Calculated properties

## dicobalt hexacarbonyl tert-butylacetylene adsorbed on Si(111), with one Cl on each top Si atom, coverage 0.87 × 10¹⁴ cm⁻², molecular state
HSE06-D3//r2SCAN+rVV10 results
remark: not checked against measurements
E_ads (negative for stable adsorption): -0.77 eV